DFT results

NaLi5H4At2 (C222) was studied in HISS, where its computed band gap equals 4.29 eV.